Simulation summary

DD-RSH-CAM run on C-type yttrium sesquioxide, Cu dopant on an Y site (Cu_Y), Wyckoff 8a site, 6-fold coordinated by O, mean neighbour distance 2.28 Å finished: r_min(Cu–O), charge state q = +2 = 1.99 angstrom, copper displacement from the lattice site in the +2 charge state = 0.19 angstrom, r_min(Cu–O), charge state q = -1 = 2.13 angstrom, copper displacement from the lattice site in the -1 charge state = 0.00 angstrom, r_min(Cu–O), charge state q = -2 = 1.91 angstrom, copper displacement from the lattice site in the -2 charge state = 1.06 angstrom
HSE06 run on t-zirconium(IV) oxide, Cu dopant on a Zr site (Cu_Zr) (remark: this charge state isn't settled) finished: r_min(Cu–O), charge state q = -3 = 2.16 angstrom, copper displacement from the lattice site in the -3 charge state = 0.01 angstrom
DD-RSH-CAM run on rhombohedral yttrium oxide fluoride in R-3m, #166, Cu dopant on an Y site (Cu_Y) (remark: this charge state isn't settled) finished: r_min(Cu–O), charge state q = -2 = 2.11 angstrom, copper displacement from the lattice site in the -2 charge state = 0.54 angstrom, r_min(Cu–O), charge state q = -4 = 2.10 angstrom, copper displacement from the lattice site in the -4 charge state = 0.51 angstrom
DD-RSH-CAM run on tetragonal PbTiO3 in P4mm, Cu on Pb's site finished: r_min(Cu–O), charge state q = 0 = 1.93 angstrom, copper displacement from the lattice site in the 0 charge state = 1.20 angstrom, r_min(Cu–O), charge state q = -1 = 2.19 angstrom, copper displacement from the lattice site in the -1 charge state = 0.63 angstrom
HSE06 run on anatase (titanium(IV) oxide), Cu dopant on a Ti site (Cu_Ti) (remark: this charge state isn't settled) finished: r_min(Cu–O), charge state q = -1 = 1.96 angstrom, copper displacement from the lattice site in the -1 charge state = 0.00 angstrom, r_min(Cu–O), charge state q = -2 = 1.97 angstrom, copper displacement from the lattice site in the -2 charge state = 0.01 angstrom
HSE06 run on α-Al2O3 in R-3c, interstitial Cu (remark: this charge state isn't settled) finished: r_min(Cu–O), charge state q = -2 = 2.02 angstrom
HSE06 run on zirconium(IV) silicate (ZrSiO₄) in I4₁/amd, #141, interstitial Cu atom (Cuᵢ) finished: r_min(Cu–O), charge state q = +3 = 1.89 angstrom, r_min(Cu–O), charge state q = +2 = 1.85 angstrom, r_min(Cu–O), charge state q = +1 = 1.95 angstrom, r_min(Cu–O), charge state q = -1 = 2.09 angstrom
r²SCAN run on lead zirconate titanate 50/50 (Pb₂ZrTiO₆) in R3m, #160, Cu dopant on a Zr site (Cu_Zr) (remark: this charge state isn't settled) finished: r_min(Cu–O), charge state q = -3 = 1.81 angstrom, copper displacement from the lattice site in the -3 charge state = 1.09 angstrom
HSE06 run on bixbyite In2O3 in Ia-3, interstitial Cu finished: r_min(Cu–O), charge state q = +3 = 2.03 angstrom, r_min(Cu–O), charge state q = +2 = 2.04 angstrom, r_min(Cu–O), charge state q = +1 = 1.91 angstrom
DD-RSH-CAM run on ceria (ceric oxide) in Fm-3m, #225, interstitial Cu atom (Cuᵢ) finished: r_min(Cu–O), charge state q = +3 = 1.83 angstrom, r_min(Cu–O), charge state q = +2 = 2.01 angstrom, r_min(Cu–O), charge state q = +1 = 2.32 angstrom
r²SCAN run on HfZrO4 in P-1, interstitial Cu, an ordered alloy finished: r_min(Cu–O), charge state q = +3 = 1.83 angstrom, r_min(Cu–O), charge state q = +2 = 1.92 angstrom, r_min(Cu–O), charge state q = -1 = 1.95 angstrom
DD-RSH-CAM run on magnesium aluminium oxide spinel in Fd-3m, #227, interstitial Cu atom (Cuᵢ) finished: r_min(Cu–O), charge state q = +3 = 1.88 angstrom, r_min(Cu–O), charge state q = +2 = 1.89 angstrom, r_min(Cu–O), charge state q = +1 = 1.87 angstrom, r_min(Cu–O), charge state q = -1 = 1.93 angstrom
DD-RSH-CAM run on disilicon dinitride oxide (Si₂ON₂) in Cmc2₁, #36, interstitial Cu atom (Cuᵢ) finished: r_min(Cu–O), charge state q = +3 = 2.01 angstrom, r_min(Cu–N), charge state q = +2 = 2.14 angstrom, r_min(Cu–N), charge state q = +1 = 2.31 angstrom, r_min(Cu–O), charge state q = -1 = 2.16 angstrom
HSE06 run on tetragonal barium metatitanate in P4mm, #99, Cu dopant on a Ti site (Cu_Ti) (remark: the perfect host is probably unstable at 0 K) finished: r_min(Cu–O), charge state q = -1 = 1.98 angstrom, copper displacement from the lattice site in the -1 charge state = 0.06 angstrom, r_min(Cu–O), charge state q = -2 = 2.04 angstrom, copper displacement from the lattice site in the -2 charge state = 0.10 angstrom, r_min(Cu–O), charge state q = -3 = 2.10 angstrom, copper displacement from the lattice site in the -3 charge state = 0.07 angstrom
r²SCAN run on wurtzite beryllium monoxide in P6₃mc, #186, Cu dopant on a Be site (Cu_Be) finished: r_min(Cu–O), charge state q = +1 = 1.82 angstrom, copper displacement from the lattice site in the +1 charge state = 0.15 angstrom, r_min(Cu–O), charge state q = 0 = 1.83 angstrom, copper displacement from the lattice site in the 0 charge state = 0.04 angstrom, r_min(Cu–O), charge state q = -1 = 1.92 angstrom, copper displacement from the lattice site in the -1 charge state = 0.05 angstrom
r²SCAN run on monoclinic hafnium(IV) oxide in P2₁/c, #14, interstitial Cu atom (Cuᵢ) finished: r_min(Cu–O), charge state q = +3 = 1.83 angstrom, r_min(Cu–O), charge state q = -1 = 1.95 angstrom
DD-RSH-CAM run on B1 magnesium monoxide, Cu dopant on a Mg site (Cu_Mg) finished: r_min(Cu–O), charge state q = -1 = 2.21 angstrom, copper displacement from the lattice site in the -1 charge state = 0.01 angstrom